Calculated properties

## BaMg<sub>2</sub>PdPt (I4mm)
PBEsol results
electron-phonon-coupling-weighted log-average phonon energy: 10.9 meV
electron–phonon coupling constant times mean square phonon energy: 54 meV²

## LiSc2Ir (Fm-3m)
PBEsol results
electron-phonon-coupling-weighted log-average phonon energy: 19.1 meV
electron–phonon coupling constant times mean square phonon energy: 186 meV²

## ZrRhGe (P-62m)
PBEsol results
electron-phonon-coupling-weighted log-average phonon energy: 12.8 meV
defect-free London length λ<sub>L</sub>: 95 nm
superconducting coherence length in the clean limit: 33 nm
superconducting gap variation over the Fermi surface: 71 %
electron–phonon coupling constant times mean square phonon energy: 199 meV²

## Ag<sub>3</sub>Hg<sub>2</sub>GaO<sub>2</sub> (P-3m1)
PBEsol results
electron-phonon-coupling-weighted log-average phonon energy: 9.8 meV
electron–phonon coupling constant times mean square phonon energy: 100 meV²

## YAgBi<sub>2</sub> (P4/nmm)
PBEsol results
electron-phonon-coupling-weighted log-average phonon energy: 8.7 meV
electron–phonon coupling constant times mean square phonon energy: 39 meV²

## La<sub>3</sub>Sb (Pm-3m)
PBEsol results
electron-phonon-coupling-weighted log-average phonon energy: 8.6 meV
defect-free London length λ<sub>L</sub>: 55 nm
superconducting coherence length in the clean limit: 76 nm
superconducting gap variation over the Fermi surface: 15 %
electron–phonon coupling constant times mean square phonon energy: 78 meV²
thermodynamic critical field H<sub>c</sub> at 0 K: 58 mT

## Sc<sub>2</sub>GeB<sub>2</sub> (Cmmm)
PBEsol results
electron-phonon-coupling-weighted log-average phonon energy: 33.4 meV
defect-free London length λ<sub>L</sub>: 62 nm
superconducting coherence length in the clean limit: 625 nm
superconducting gap variation over the Fermi surface: 125 %
electron–phonon coupling constant times mean square phonon energy: 794 meV²

## Pt<sub>4</sub>Zn<sub>5</sub>Ge<sub>3</sub> (P-43m)
r2SCAN results
electron-phonon-coupling-weighted log-average phonon energy: 6.5 meV
intrinsic London penetration depth calculated with r²SCAN: 43 nm
coherence length ξ of the defect-free superconductor calculated with the r2SCAN functional: 160 nm
superconducting gap variation over the Fermi surface (r2SCAN): 24 %
electron–phonon coupling constant times mean square phonon energy in r2SCAN: 110 meV²

## Li<sub>2</sub>TiZn<sub>3</sub> (P4/mmm)
PBEsol results
electron-phonon-coupling-weighted log-average phonon energy: 16.0 meV
defect-free London length λ<sub>L</sub>: 44 nm
superconducting coherence length in the clean limit: 1102 nm
electron–phonon coupling constant times mean square phonon energy: 207 meV²

## Zr<sub>6</sub>ReTe<sub>2</sub> (P-62m)
PBEsol results
electron-phonon-coupling-weighted log-average phonon energy: 11.6 meV
defect-free London length λ<sub>L</sub>: 84 nm
superconducting coherence length in the clean limit: 36 nm
superconducting gap variation over the Fermi surface: 42 %
electron–phonon coupling constant times mean square phonon energy: 176 meV²

## PbThTe (I4/mmm)
PBEsol results
electron-phonon-coupling-weighted log-average phonon energy: 4.1 meV
electron–phonon coupling constant times mean square phonon energy: 23 meV²

## La<sub>2</sub>AcIn (P4/mmm)
PBEsol results
electron-phonon-coupling-weighted log-average phonon energy: 7.0 meV
defect-free London length λ<sub>L</sub>: 73 nm
superconducting coherence length in the clean limit: 21 nm
superconducting gap variation over the Fermi surface: 23 %
electron–phonon coupling constant times mean square phonon energy: 88 meV²

## La<sub>4</sub>Th (I4/m)
PBEsol results
electron-phonon-coupling-weighted log-average phonon energy: 7.1 meV
defect-free London length λ<sub>L</sub>: 66 nm
superconducting coherence length in the clean limit: 16 nm
superconducting gap variation over the Fermi surface: 10 %
electron–phonon coupling constant times mean square phonon energy: 101 meV²

## Sc2TcZn (Fm-3m, cubic)
PBEsol results
electron-phonon-coupling-weighted log-average phonon energy: 16.4 meV
defect-free London length λ<sub>L</sub>: 49 nm
superconducting coherence length in the clean limit: 455 nm
electron–phonon coupling constant times mean square phonon energy: 190 meV²
thermodynamic critical field H<sub>c</sub> at 0 K: 12 mT

## Ti2ON (R-3m)
PBEsol results
electron-phonon-coupling-weighted log-average phonon energy: 31.8 meV
defect-free London length λ<sub>L</sub>: 39 nm
superconducting coherence length in the clean limit: 162 nm
superconducting gap variation over the Fermi surface: 39 %
electron–phonon coupling constant times mean square phonon energy: 726 meV²

## AcRhH<sub>3</sub> (Pm-3m)
PBEsol results
electron-phonon-coupling-weighted log-average phonon energy: 22.6 meV
defect-free London length λ<sub>L</sub>: 43 nm
superconducting coherence length in the clean limit: 216 nm
superconducting gap variation over the Fermi surface: 50 %
electron–phonon coupling constant times mean square phonon energy: 1901 meV²

## Zr<sub>5</sub>Os (C2/m)
PBEsol results
electron-phonon-coupling-weighted log-average phonon energy: 13.8 meV
defect-free London length λ<sub>L</sub>: 65 nm
superconducting coherence length in the clean limit: 33 nm
superconducting gap variation over the Fermi surface: 25 %
electron–phonon coupling constant times mean square phonon energy: 209 meV²

## MgZr2Re (Fm-3m)
PBEsol results
electron-phonon-coupling-weighted log-average phonon energy: 14.3 meV
defect-free London length λ<sub>L</sub>: 53 nm
superconducting coherence length in the clean limit: 4018 nm
electron–phonon coupling constant times mean square phonon energy: 113 meV²

## Hf3ZrN4 (Pm-3m)
PBEsol results
electron-phonon-coupling-weighted log-average phonon energy: 27.4 meV
defect-free London length λ<sub>L</sub>: 28 nm
superconducting coherence length in the clean limit: 129 nm
superconducting gap variation over the Fermi surface: 46 %
electron–phonon coupling constant times mean square phonon energy: 1080 meV²

## KIn<sub>2</sub> (Imma)
PBEsol results
electron-phonon-coupling-weighted log-average phonon energy: 7.1 meV
defect-free London length λ<sub>L</sub>: 81 nm
superconducting coherence length in the clean limit: 110 nm
superconducting gap variation over the Fermi surface: 28 %
electron–phonon coupling constant times mean square phonon energy: 68 meV²

## Be<sub>5</sub>Al<sub>3</sub>B<sub>4</sub> (I-42m)
r2SCAN results
electron-phonon-coupling-weighted log-average phonon energy: 53.1 meV
electron–phonon coupling constant times mean square phonon energy in r2SCAN: 938 meV²

## thorium diantimonide (P4/nmm)
PBEsol results
electron-phonon-coupling-weighted log-average phonon energy: 11.1 meV
electron–phonon coupling constant times mean square phonon energy: 43 meV²

## Li<sub>2</sub>Au<sub>3</sub>Sn (P-3m1)
PBEsol results
electron-phonon-coupling-weighted log-average phonon energy: 6.7 meV
defect-free London length λ<sub>L</sub>: 36 nm
superconducting coherence length in the clean limit: 1130 nm
electron–phonon coupling constant times mean square phonon energy: 89 meV²

## LaCoSi3 (I4mm)
PBEsol results
electron-phonon-coupling-weighted log-average phonon energy: 25.2 meV
defect-free London length λ<sub>L</sub>: 61 nm
superconducting coherence length in the clean limit: 2612 nm
electron–phonon coupling constant times mean square phonon energy: 319 meV²

## BaSrAu<sub>2</sub>Sb<sub>2</sub> (P-6m2)
PBEsol results
electron-phonon-coupling-weighted log-average phonon energy: 8.4 meV
electron–phonon coupling constant times mean square phonon energy: 17 meV²

## Hg<sub>3</sub>Tl (Pm-3m)
PBEsol results
electron-phonon-coupling-weighted log-average phonon energy: 3.2 meV
defect-free London length λ<sub>L</sub>: 39 nm
superconducting coherence length in the clean limit: 337 nm
superconducting gap variation over the Fermi surface: 20 %
electron–phonon coupling constant times mean square phonon energy: 21 meV²

## ordered Na<sub>0.2</sub>Li<sub>0.8</sub> (I4/m)
PBEsol results
electron-phonon-coupling-weighted log-average phonon energy: 17.0 meV
electron–phonon coupling constant times mean square phonon energy: 163 meV²

## Ba<sub>2</sub>Bi (I4/mmm)
PBEsol results
electron-phonon-coupling-weighted log-average phonon energy: 5.6 meV
defect-free London length λ<sub>L</sub>: 122 nm
superconducting coherence length in the clean limit: 632 nm
electron–phonon coupling constant times mean square phonon energy: 20 meV²

## Pb<sub>3</sub>Bi (Cmcm)
PBEsol results
electron-phonon-coupling-weighted log-average phonon energy: 4.5 meV
defect-free London length λ<sub>L</sub>: 48 nm
superconducting coherence length in the clean limit: 93 nm
superconducting gap variation over the Fermi surface: 33 %
electron–phonon coupling constant times mean square phonon energy: 42 meV²

## MgPt (P4/mmm)
PBEsol results
electron-phonon-coupling-weighted log-average phonon energy: 13.0 meV
electron–phonon coupling constant times mean square phonon energy: 48 meV²

## NbC (P63/mmc)
PBEsol results
electron-phonon-coupling-weighted log-average phonon energy: 29.2 meV
defect-free London length λ<sub>L</sub>: 66 nm
superconducting coherence length in the clean limit: 31 nm
superconducting gap variation over the Fermi surface: 28 %
electron–phonon coupling constant times mean square phonon energy: 1267 meV²

## PdPt<sub>4</sub>Cd<sub>4</sub> (I4/mmm)
PBEsol results
electron-phonon-coupling-weighted log-average phonon energy: 11.2 meV
electron–phonon coupling constant times mean square phonon energy: 28 meV²